Calculated properties

crystal  space group  case  functional  remark  conduction-band effective mass [m0]  observed
Y2ScInN4  R3m, rhombohedral  -1.5% biaxial strain in the (0001) plane  DFT-PBE  -  0.36  -
Sc2TaNbO8  I-4, tetragonal  -3% biaxial strain in the (001) plane  DFT (r2SCAN)  -  3.11  -
Zr3Si3N8  P-6, hexagonal  -  DFT-PBE  -  0.47  -
cubic CsPbBr3  Pm-3m  -  DFT-PBEsol  -  0.19  -
HfZrTi2O8  C222, orthorhombic  -3% uniaxial strain along [010]  mBJ  doubtful  1.05  -
HfSnO4  I4_1md, tetragonal  at 15 GPa  revTPSS  -  0.33  -
SrZn2N2  P-3m1  -  DFT-PBE  -  0.07  -
8H-carborundum  P6_3mc, hexagonal  -  DFT-PBE  -  0.38  SiC (α, P63mc): electron mass 0.6 m_e (averaged effective mass)
RuO4  C2/c  -1.5% biaxial strain in the (100) plane  DFT (LDA)  -  2.37  -
PbSi3C4  P-43m  -  GFN1-xTB (tight binding)  -  0.55  -
TaSbO5  I4mm, tetragonal  -  DFT-PBE  -  0.94  -
AuBr  P42/ncm  -2.4% biaxial strain in the (001) plane  r2SCAN+D3(BJ)  -  0.60  -
Li4H3O3I  P21/m  -  LAK  -  0.49  -
cuprite (red copper oxide)  -  +3% shear strain between [001] and [110]  r2SCAN+D4  -  0.91  unstrained Cu2O (Pn-3m): electron mass 0.96 m_e
Sr2OSe  R-3m, rhombohedral  on the lattice of Sr2OTe  DFT-PBE  -  0.27  -
Sc2InYN4  P2/m  -  WC  -  0.28  -
magnesium metaniobate  P4_2/mnm, tetragonal  -0.5% biaxial strain in the (001) plane  DFT-PBEsol  doubtful: the k-points may have missed a band edge, or a crossing of bands  1.19  -
double perovskite Cs2AgInBr6  Fm-3m  -  DFT-PBE  doubtful: the gap is so narrow that the bands may be inverted  0.17  -
HfZrSn2Se8  C2  -2% biaxial strain in the (010) plane  DFT (r2SCAN)  -  0.56  -
Sb2FeGaO6  R3  -  DFT-PBEsol  doubtful  7.57  -
plumbous bromide  -  2D form  DFT-PBEsol  -  0.32  -
Al3Ta3N8  P-6, hexagonal  -  DFT (LDA)  -  0.82  -
Mg6S3Te2Se  P31m, trigonal  -  DFT-PBEsol  -  0.23  -
YAlO3  Imma  -  LAK  -  0.81  -